DFT results

Q: What does ωB97X-D3(BJ) give for gaseous Ga(NH3) (name: amminegallium)?
A: The net Hirshfeld charge on the Ga atom is -0.18 e, the ammine ligand charge (Hirshfeld) is 0.18 e, the integrated spin density on the Ga atom (Hirshfeld partitioning) is 0.95 and the sum of Hirshfeld atomic spin populations over the NH3 ligand is 0.05.

Q: What does ωB97X-D3(BJ) give for gaseous GaMe2(dmp)⁺ (doublet, cation of: (3-dimethylaminopropyl)dimethylgallium)?
A: The net Hirshfeld charge on the Ga atom is 0.51 e, the sum of Hirshfeld atomic charges within each CH3 ligand is -0.09 e, the Hirshfeld charge on the 3-dimethylaminopropyl ligand is 0.66 e, the integrated spin density on the Ga atom (Hirshfeld partitioning) is 0.12, the Hirshfeld spin on each CH₃ ligand is 0.03 and the Hirshfeld spin population on the 3-dimethylaminopropyl ligand is 0.80.

Task: estimate the ωB97X-D3(BJ) result for gaseous Ga(OAc)⁻ (doublet, anion of: (acetato)gallium) (remark: more diffuse functions might bind the anion more; the ion is at best metastable).
Answer: net Hirshfeld charge on the Ga atom -0.40 e, Hirshfeld charge on the acetato ligand -0.60 e, integrated spin density on the Ga atom (Hirshfeld partitioning) 0.91 and Hirshfeld spin population on the acetato ligand 0.09

Task: estimate the ωB97X-D3(BJ) result for gaseous GaBr2I⁻ (doublet, anion of: dibromoiodogallium).
Answer: net Hirshfeld charge on the Ga atom 0.09 e, Hirshfeld net atomic charge on each bromine -0.36 e, net Hirshfeld charge on the I atom -0.36 e, integrated spin density on the Ga atom (Hirshfeld partitioning) 0.61, Hirshfeld spin population ρ_spin of each Br 0.12 and integrated spin density on the I atom (Hirshfeld partitioning) 0.15

Q: What does ωB97X-D3(BJ) give for gaseous GaMe3(OH2) (name: aquatrimethylgallium)?
A: The net Hirshfeld charge on the Ga atom is 0.42 e, the lowest Hirshfeld charge on a single methyl ligand is -0.21 e, the most positive Hirshfeld partial charge among the CH3 ligands is -0.20 e and the Hirshfeld charge on the aqua ligand is 0.20 e.

Q: What does ωB97X-D3(BJ) give for gaseous GaH3(PH3)⁺ (doublet, in loosely held pieces, cation of: trihydrido(phosphine)gallium)?
A: The net Hirshfeld charge on the Ga atom is 0.46 e and the integrated spin density on the Ga atom (Hirshfeld partitioning) is 0.71.

Task: estimate the ωB97X-D3(BJ) result for gaseous GaCl(OiPr)⁺ (singlet, cation of: chloro(isopropoxo)gallium) (remark: the ion is at best metastable).
Answer: net Hirshfeld charge on the Ga atom 0.86 e, net Hirshfeld charge on the Cl atom 0.02 e and isopropoxide ligand charge (Hirshfeld) 0.12 e

Task: estimate the ωB97X-D3(BJ) result for gaseous Ga(OSiH3) (name: (siloxo)gallium).
Answer: net Hirshfeld charge on the Ga atom 0.34 e and Hirshfeld charge on the siloxo ligand -0.34 e

Task: estimate the ωB97X-D3(BJ) result for gaseous GaMe(OMe)2⁺ (doublet, rearranged, cation of: dimethoxo(methyl)gallium).
Answer: net Hirshfeld charge on the Ga atom 0.76 e and integrated spin density on the Ga atom (Hirshfeld partitioning) 0.03

Task: estimate the ωB97X-D3(BJ) result for gaseous Ga(SH)⁻ (doublet, anion of: (sulfanyl)gallium).
Answer: net Hirshfeld charge on the Ga atom -0.54 e, hydrosulphide ligand charge (Hirshfeld) -0.46 e, integrated spin density on the Ga atom (Hirshfeld partitioning) 0.91 and Hirshfeld spin population on the sulfanyl ligand 0.09

Q: What does ωB97X-D3(BJ) give for gaseous GaMe(NHMe) (name: methyl(methylamido)gallium)?
A: The net Hirshfeld charge on the Ga atom is 0.33 e, the charge on the methyl ligand from Hirshfeld population analysis is -0.15 e, the Hirshfeld charge on the methylamido ligand is -0.18 e, the integrated spin density on the Ga atom (Hirshfeld partitioning) is 0.76, the Hirshfeld spin population on CH₃ is 0.17 and the Hirshfeld spin population on the methylamido ligand is 0.08.

Q: What does ωB97X-D3(BJ) give for gaseous GaH(OEt)⁻ (singlet, anion of: ethoxohydridogallium)?
A: The net Hirshfeld charge on the Ga atom is -0.22 e, the net Hirshfeld charge on the single-atom hydrogen ligand of the central gallium is -0.26 e and the Hirshfeld charge on the ethoxy ligand is -0.52 e.